Calculated properties

BaCaAl4O8 (Imm2, orthorhombic), holes in the valence band
functional: r²SCAN + spin-orbit coupling
remark: The holes are so heavy that they may hop rather than move in bands, which the calculation assumes
Seebeck coefficient α for a doping density of 1e+18/cm³ at 900 K: 856 μV K⁻¹
Seebeck coefficient α for a doping density of 1e+19/cm³ at 900 K: 657 μV K⁻¹
Seebeck coefficient α for a doping density of 1e+20/cm³ at 900 K: 459 μV K⁻¹
Seebeck coefficient α for a doping density of 1e+21/cm³ at 900 K: 262 μV K⁻¹

Ir2S3 (Pbcn), holes
functional: r²SCAN + spin-orbit coupling
remark: The undoped crystal's own electrons and holes change the coefficient by 10 μV/K or more up to 10¹⁸ per cm³ at 900 K, and the second set's often at heavier doping and lower temperature too. Those values hang on the gap, and on giving electrons and holes the same relaxation time. r2SCAN usually makes a gap too narrow. HSE06 gives these bands a gap of 1.70 eV
Seebeck coefficient α for a doping density of 1e+18/cm³ at 900 K: 455 μV K⁻¹
Seebeck coefficient α for a doping density of 1e+19/cm³ at 900 K: 496 μV K⁻¹
Seebeck coefficient α for a doping density of 1e+20/cm³ at 900 K: 310 μV K⁻¹
Seebeck coefficient α for a doping density of 1e+21/cm³ at 900 K: 150 μV K⁻¹

rhombohedral SnGa$_2$MgO$_6$ (R3), n-type conduction
functional: r²SCAN + spin-orbit coupling
Seebeck coefficient α for a doping density of 1e+18/cm³ at 900 K: -471 μV K⁻¹
Seebeck coefficient α for a doping density of 1e+19/cm³ at 900 K: -277 μV K⁻¹
Seebeck coefficient α for a doping density of 1e+20/cm³ at 900 K: -110 μV K⁻¹

antifluorite Na$_2$Te, holes
functional: r²SCAN + spin-orbit coupling
Seebeck coefficient α for a doping density of 1e+18/cm³ at 900 K: 787 μV K⁻¹
Seebeck coefficient α for a doping density of 1e+19/cm³ at 900 K: 589 μV K⁻¹
Seebeck coefficient α for a doping density of 1e+20/cm³ at 900 K: 391 μV K⁻¹
Seebeck coefficient α for a doping density of 1e+21/cm³ at 900 K: 202 μV K⁻¹

monoclinic Al$_2$Sr$_2$SiO$_7$ (P2$_1$), holes
functional: HSE06 + spin-orbit coupling
remark: The holes are so heavy that they may hop rather than move in bands, which the calculation assumes
Seebeck coefficient α for a doping density of 1e+18/cm³ at 900 K: 810 μV K⁻¹
Seebeck coefficient α for a doping density of 1e+19/cm³ at 900 K: 612 μV K⁻¹
Seebeck coefficient α for a doping density of 1e+20/cm³ at 900 K: 413 μV K⁻¹
Seebeck coefficient α for a doping density of 1e+21/cm³ at 900 K: 214 μV K⁻¹

ZnWO4 (P2/c), holes
functional: HSE06 + spin-orbit coupling
Seebeck coefficient α for a doping density of 1e+18/cm³ at 900 K: 848 μV K⁻¹
Seebeck coefficient α for a doping density of 1e+19/cm³ at 900 K: 650 μV K⁻¹
Seebeck coefficient α for a doping density of 1e+20/cm³ at 900 K: 452 μV K⁻¹
Seebeck coefficient α for a doping density of 1e+21/cm³ at 900 K: 254 μV K⁻¹

rock-salt BiY, n-type conduction
functional: r²SCAN + spin-orbit coupling
remark: The undoped crystal's own electrons and holes change the coefficient by 10 μV/K or more up to 10²¹ per cm³ at 300 K, up to 10²¹ at 600 K and up to 10²¹ at 900 K, and the second set's often at heavier doping and lower temperature too. Those values hang on the overlap, and on giving electrons and holes the same relaxation time. r2SCAN can close a real gap. HSE06 gives these bands no gap
Seebeck coefficient α for a doping density of 1e+18/cm³ at 900 K: -19 μV K⁻¹
Seebeck coefficient α for a doping density of 1e+19/cm³ at 900 K: -19 μV K⁻¹
Seebeck coefficient α for a doping density of 1e+20/cm³ at 900 K: -20 μV K⁻¹
Seebeck coefficient α for a doping density of 1e+21/cm³ at 900 K: -25 μV K⁻¹

cubic Pt$_2$La$_2$O$_7$ (Fd$\bar{3}$m), n-type conduction
functional: r²SCAN + spin-orbit coupling
remark: The undoped crystal's own electrons and holes change the coefficient by 10 μV/K or more up to 10¹⁸ per cm³ at 900 K, and the second set's often at heavier doping and lower temperature too. Those values hang on the gap, and on giving electrons and holes the same relaxation time. r2SCAN usually makes a gap too narrow. HSE06 gives these bands a gap of 2.43 eV
Seebeck coefficient α for a doping density of 1e+18/cm³ at 900 K: -644 μV K⁻¹
Seebeck coefficient α for a doping density of 1e+19/cm³ at 900 K: -504 μV K⁻¹
Seebeck coefficient α for a doping density of 1e+20/cm³ at 900 K: -309 μV K⁻¹
Seebeck coefficient α for a doping density of 1e+21/cm³ at 900 K: -130 μV K⁻¹

monoclinic Zn$_6$Ba$_3$Si$_4$TeO$_{20}$ (C2/m), holes
functional: r²SCAN + spin-orbit coupling
Seebeck coefficient α for a doping density of 1e+18/cm³ at 900 K: 752 μV K⁻¹
Seebeck coefficient α for a doping density of 1e+19/cm³ at 900 K: 553 μV K⁻¹
Seebeck coefficient α for a doping density of 1e+20/cm³ at 900 K: 354 μV K⁻¹
Seebeck coefficient α for a doping density of 1e+21/cm³ at 900 K: 155 μV K⁻¹

MgHg4Te5 (I-4m2), electrons
functional: HSE06 + spin-orbit coupling
Seebeck coefficient α for a doping density of 1e+18/cm³ at 900 K: -137 μV K⁻¹
Seebeck coefficient α for a doping density of 1e+19/cm³ at 900 K: -112 μV K⁻¹

cubic AuK$_3$O (Pm$\bar{3}$m), holes
functional: r²SCAN + spin-orbit coupling
remark: The undoped crystal's own electrons and holes change the coefficient by 10 μV/K or more up to 10¹⁹ per cm³ at 600 K and up to 10²⁰ at 900 K, and the second set's often at heavier doping and lower temperature too. Those values, of which some even have their sign reversed, hang on the gap, and on giving electrons and holes the same relaxation time. r2SCAN usually makes a gap too narrow. HSE06 gives these bands a gap of 1.39 eV
Seebeck coefficient α for a doping density of 1e+18/cm³ at 900 K: -238 μV K⁻¹
Seebeck coefficient α for a doping density of 1e+19/cm³ at 900 K: -112 μV K⁻¹
Seebeck coefficient α for a doping density of 1e+20/cm³ at 900 K: 420 μV K⁻¹
Seebeck coefficient α for a doping density of 1e+21/cm³ at 900 K: 284 μV K⁻¹

Ca3SiO (Pm-3m), holes
functional: r²SCAN + spin-orbit coupling
remark: The undoped crystal's own electrons and holes change the coefficient by 10 μV/K or more up to 10¹⁸ per cm³ at 300 K, up to 10¹⁹ at 600 K and up to 10¹⁹ at 900 K, and the second set's often at heavier doping and lower temperature too. Those values hang on the gap, and on giving electrons and holes the same relaxation time. r2SCAN usually makes a gap too narrow. HSE06 gives these bands a gap of 0.46 eV
Seebeck coefficient α for a doping density of 1e+18/cm³ at 900 K: 55 μV K⁻¹
Seebeck coefficient α for a doping density of 1e+19/cm³ at 900 K: 141 μV K⁻¹
Seebeck coefficient α for a doping density of 1e+20/cm³ at 900 K: 159 μV K⁻¹
Seebeck coefficient α for a doping density of 1e+21/cm³ at 900 K: 67 μV K⁻¹

CdZnTe2 (Cm), electrons
functional: r²SCAN + spin-orbit coupling
Seebeck coefficient α for a doping density of 1e+18/cm³ at 900 K: -354 μV K⁻¹
Seebeck coefficient α for a doping density of 1e+19/cm³ at 900 K: -174 μV K⁻¹
Seebeck coefficient α for a doping density of 1e+20/cm³ at 900 K: -80 μV K⁻¹

Na3VO3S (R3c), holes
functional: r²SCAN + spin-orbit coupling
remark: The holes are so heavy that they may hop rather than move in bands, which the calculation assumes
Seebeck coefficient α for a doping density of 1e+18/cm³ at 900 K: 852 μV K⁻¹
Seebeck coefficient α for a doping density of 1e+19/cm³ at 900 K: 654 μV K⁻¹
Seebeck coefficient α for a doping density of 1e+20/cm³ at 900 K: 455 μV K⁻¹
Seebeck coefficient α for a doping density of 1e+21/cm³ at 900 K: 256 μV K⁻¹

LiNbO3-type TiMgO$_3$ (R3c), holes
functional: r²SCAN + spin-orbit coupling
Seebeck coefficient α for a doping density of 1e+18/cm³ at 900 K: 873 μV K⁻¹
Seebeck coefficient α for a doping density of 1e+19/cm³ at 900 K: 674 μV K⁻¹
Seebeck coefficient α for a doping density of 1e+20/cm³ at 900 K: 476 μV K⁻¹
Seebeck coefficient α for a doping density of 1e+21/cm³ at 900 K: 283 μV K⁻¹

orthorhombic SnSO$_4$ (Pnma), holes
functional: HSE06 + spin-orbit coupling
Seebeck coefficient α for a doping density of 1e+18/cm³ at 900 K: 766 μV K⁻¹
Seebeck coefficient α for a doping density of 1e+19/cm³ at 900 K: 568 μV K⁻¹
Seebeck coefficient α for a doping density of 1e+20/cm³ at 900 K: 370 μV K⁻¹
Seebeck coefficient α for a doping density of 1e+21/cm³ at 900 K: 178 μV K⁻¹

reedmergnerite (NaSi$_3$BO$_8$), n-type conduction
functional: r²SCAN + spin-orbit coupling
Seebeck coefficient α for a doping density of 1e+18/cm³ at 900 K: -550 μV K⁻¹
Seebeck coefficient α for a doping density of 1e+19/cm³ at 900 K: -353 μV K⁻¹
Seebeck coefficient α for a doping density of 1e+20/cm³ at 900 K: -168 μV K⁻¹

tetragonal BaMo$_4$O$_{16}$P$_2$ (I$\bar{4}$2m), n-type conduction
functional: HSE06 + spin-orbit coupling
remark: The electrons are so heavy that they may hop rather than move in bands, which the calculation assumes
Seebeck coefficient α for a doping density of 1e+18/cm³ at 900 K: -840 μV K⁻¹
Seebeck coefficient α for a doping density of 1e+19/cm³ at 900 K: -642 μV K⁻¹
Seebeck coefficient α for a doping density of 1e+20/cm³ at 900 K: -444 μV K⁻¹
Seebeck coefficient α for a doping density of 1e+21/cm³ at 900 K: -243 μV K⁻¹

tetragonal Al$_2$GeTe$_4$ (I$\bar{4}$), n-type conduction
functional: r²SCAN + spin-orbit coupling
remark: The undoped crystal's own electrons and holes change the coefficient by 10 μV/K or more up to 10¹⁸ per cm³ at 600 K and up to 10¹⁹ at 900 K, and the second set's often at heavier doping and lower temperature too. Those values hang on the gap, and on giving electrons and holes the same relaxation time. r2SCAN usually makes a gap too narrow. HSE06 gives these bands a gap of 0.88 eV
Seebeck coefficient α for a doping density of 1e+18/cm³ at 900 K: -2 μV K⁻¹
Seebeck coefficient α for a doping density of 1e+19/cm³ at 900 K: -301 μV K⁻¹
Seebeck coefficient α for a doping density of 1e+20/cm³ at 900 K: -256 μV K⁻¹
Seebeck coefficient α for a doping density of 1e+21/cm³ at 900 K: -107 μV K⁻¹

rhombohedral VCu$_3$Te$_3$S (R3m), holes
functional: r²SCAN + spin-orbit coupling
remark: The undoped crystal's own electrons and holes change the coefficient by 10 μV/K or more up to 10¹⁸ per cm³ at 600 K and up to 10¹⁹ at 900 K, and the second set's often at heavier doping and lower temperature too. Those values hang on the gap, and on giving electrons and holes the same relaxation time. r2SCAN usually makes a gap too narrow. HSE06 gives these bands a gap of 0.99 eV
Seebeck coefficient α for a doping density of 1e+18/cm³ at 900 K: 258 μV K⁻¹
Seebeck coefficient α for a doping density of 1e+19/cm³ at 900 K: 292 μV K⁻¹
Seebeck coefficient α for a doping density of 1e+20/cm³ at 900 K: 207 μV K⁻¹
Seebeck coefficient α for a doping density of 1e+21/cm³ at 900 K: 113 μV K⁻¹

Ca3In2As4 (Pnnm), electrons
functional: HSE06 + spin-orbit coupling
Seebeck coefficient α for a doping density of 1e+18/cm³ at 900 K: -455 μV K⁻¹
Seebeck coefficient α for a doping density of 1e+19/cm³ at 900 K: -286 μV K⁻¹
Seebeck coefficient α for a doping density of 1e+20/cm³ at 900 K: -176 μV K⁻¹

C2H6Ag2N12 (C2/c), holes
functional: r²SCAN + spin-orbit coupling
remark: The undoped crystal's own electrons and holes change the coefficient by 10 μV/K or more up to 10¹⁸ per cm³ at 600 K and up to 10¹⁹ at 900 K, and the second set's often at heavier doping and lower temperature too. Those values hang on the gap, and on giving electrons and holes the same relaxation time. r2SCAN usually makes a gap too narrow. HSE06 gives these bands a gap of 1.70 eV
Seebeck coefficient α for a doping density of 1e+18/cm³ at 900 K: 437 μV K⁻¹
Seebeck coefficient α for a doping density of 1e+19/cm³ at 900 K: 445 μV K⁻¹
Seebeck coefficient α for a doping density of 1e+20/cm³ at 900 K: 303 μV K⁻¹
Seebeck coefficient α for a doping density of 1e+21/cm³ at 900 K: 129 μV K⁻¹

monoclinic USrBa$_2$O$_6$ (P2$_1$/c), n-type conduction
functional: HSE06 + spin-orbit coupling
remark: The electrons are so heavy that they may hop rather than move in bands, which the calculation assumes
Seebeck coefficient α for a doping density of 1e+18/cm³ at 900 K: -806 μV K⁻¹
Seebeck coefficient α for a doping density of 1e+19/cm³ at 900 K: -608 μV K⁻¹
Seebeck coefficient α for a doping density of 1e+20/cm³ at 900 K: -409 μV K⁻¹
Seebeck coefficient α for a doping density of 1e+21/cm³ at 900 K: -204 μV K⁻¹

monoclinic Al$_2$Sr$_3$P$_4$ (C2/c), n-type conduction
functional: r²SCAN + spin-orbit coupling
Seebeck coefficient α for a doping density of 1e+18/cm³ at 900 K: -673 μV K⁻¹
Seebeck coefficient α for a doping density of 1e+19/cm³ at 900 K: -476 μV K⁻¹
Seebeck coefficient α for a doping density of 1e+20/cm³ at 900 K: -288 μV K⁻¹
Seebeck coefficient α for a doping density of 1e+21/cm³ at 900 K: -130 μV K⁻¹

rhombohedral Al$_6$C$_3$N$_2$ (R$\bar{3}$m), n-type conduction
functional: r²SCAN + spin-orbit coupling
remark: The undoped crystal's own electrons and holes change the coefficient by 10 μV/K or more up to 10²⁰ per cm³ at 300 K, up to 10²⁰ at 600 K and up to 10²⁰ at 900 K, and the second set's often at heavier doping and lower temperature too. Those values hang on the gap, and on giving electrons and holes the same relaxation time. r2SCAN can close a real gap. HSE06 gives these bands a gap of 0.40 eV
Seebeck coefficient α for a doping density of 1e+18/cm³ at 900 K: -75 μV K⁻¹
Seebeck coefficient α for a doping density of 1e+19/cm³ at 900 K: -76 μV K⁻¹
Seebeck coefficient α for a doping density of 1e+20/cm³ at 900 K: -85 μV K⁻¹
Seebeck coefficient α for a doping density of 1e+21/cm³ at 900 K: -61 μV K⁻¹

rhombohedral InSbSe$_2$ (R$\bar{3}$m), holes
functional: HSE06 + spin-orbit coupling
Seebeck coefficient α for a doping density of 1e+18/cm³ at 900 K: 30 μV K⁻¹
Seebeck coefficient α for a doping density of 1e+19/cm³ at 900 K: 36 μV K⁻¹
Seebeck coefficient α for a doping density of 1e+20/cm³ at 900 K: 93 μV K⁻¹
Seebeck coefficient α for a doping density of 1e+21/cm³ at 900 K: 94 μV K⁻¹

tetragonal In$_5$AgSe$_8$ (P$\bar{4}$2m), n-type conduction
functional: r²SCAN + spin-orbit coupling
remark: The undoped crystal's own electrons and holes change the coefficient by 10 μV/K or more up to 10¹⁸ per cm³ at 900 K, and the second set's often at heavier doping and lower temperature too. Those values hang on the gap, and on giving electrons and holes the same relaxation time. r2SCAN usually makes a gap too narrow. HSE06 gives these bands a gap of 1.19 eV
Seebeck coefficient α for a doping density of 1e+18/cm³ at 900 K: -290 μV K⁻¹
Seebeck coefficient α for a doping density of 1e+19/cm³ at 900 K: -203 μV K⁻¹
Seebeck coefficient α for a doping density of 1e+20/cm³ at 900 K: -78 μV K⁻¹

trigonal Mg$_2$SiO$_4$ (P$\bar{3}$m1), holes
functional: HSE06 + spin-orbit coupling
Seebeck coefficient α for a doping density of 1e+18/cm³ at 900 K: 809 μV K⁻¹
Seebeck coefficient α for a doping density of 1e+19/cm³ at 900 K: 611 μV K⁻¹
Seebeck coefficient α for a doping density of 1e+20/cm³ at 900 K: 413 μV K⁻¹
Seebeck coefficient α for a doping density of 1e+21/cm³ at 900 K: 220 μV K⁻¹

rhombohedral Al$_2$SnO$_7$B$_2$ (R32), holes
functional: r²SCAN + spin-orbit coupling
remark: The holes are so heavy that they may hop rather than move in bands, which the calculation assumes
Seebeck coefficient α for a doping density of 1e+18/cm³ at 900 K: 827 μV K⁻¹
Seebeck coefficient α for a doping density of 1e+19/cm³ at 900 K: 629 μV K⁻¹
Seebeck coefficient α for a doping density of 1e+20/cm³ at 900 K: 430 μV K⁻¹
Seebeck coefficient α for a doping density of 1e+21/cm³ at 900 K: 227 μV K⁻¹

monoclinic SiTe$_2$ (P2$_1$/c), n-type conduction
functional: HSE06 + spin-orbit coupling
Seebeck coefficient α for a doping density of 1e+18/cm³ at 900 K: -605 μV K⁻¹
Seebeck coefficient α for a doping density of 1e+19/cm³ at 900 K: -410 μV K⁻¹
Seebeck coefficient α for a doping density of 1e+20/cm³ at 900 K: -221 μV K⁻¹
Seebeck coefficient α for a doping density of 1e+21/cm³ at 900 K: -78 μV K⁻¹

orthorhombic ThCuKS$_3$ (Cmcm), holes
functional: r²SCAN + spin-orbit coupling
Seebeck coefficient α for a doping density of 1e+18/cm³ at 900 K: 812 μV K⁻¹
Seebeck coefficient α for a doping density of 1e+19/cm³ at 900 K: 614 μV K⁻¹
Seebeck coefficient α for a doping density of 1e+20/cm³ at 900 K: 416 μV K⁻¹
Seebeck coefficient α for a doping density of 1e+21/cm³ at 900 K: 225 μV K⁻¹

tetragonal In$_2$GeTe$_4$ (I$\bar{4}$2m), n-type conduction
functional: r²SCAN + spin-orbit coupling
remark: The undoped crystal's own electrons and holes change the coefficient by 10 μV/K or more up to 10¹⁹ per cm³ at 300 K, up to 10²⁰ at 600 K and up to 10²⁰ at 900 K, and the second set's often at heavier doping and lower temperature too. Those values hang on the gap, and on giving electrons and holes the same relaxation time. r2SCAN usually makes a gap too narrow. HSE06 gives these bands a gap of 0.29 eV
Seebeck coefficient α for a doping density of 1e+18/cm³ at 900 K: -38 μV K⁻¹
Seebeck coefficient α for a doping density of 1e+19/cm³ at 900 K: -48 μV K⁻¹
Seebeck coefficient α for a doping density of 1e+20/cm³ at 900 K: -110 μV K⁻¹
Seebeck coefficient α for a doping density of 1e+21/cm³ at 900 K: -64 μV K⁻¹